Calculated properties

We ran PBEsol on HSE06 geometries on S on N's site in wurtzite AlN (P63mc) (charge 0, spin 1/2, about Cs symmetry, nucleus: Al with 4 N at 1.88 to 1.91 Å, 3.26 Å from the atom with the most spin) and found that its ²⁷Al CQ is -2.05 MHz and its N↑ − N↓ in the atom's Voronoi cell is 0.013 electrons.
We ran PBEsol on HSE06 geometries on interstitial Ni (Ni_i) in α-aluminum(III) oxide (R-3c) (charge +3, spin 1/2, about Ci symmetry, nucleus: Al with 6 O at 1.80 to 2.12 Å, 2.85 Å from the atom with the most spin, mean of 2 alike) and found that its ²⁷Al CQ is 2.94 MHz and its N↑ − N↓ in the atom's Voronoi cell is 0.000 electrons.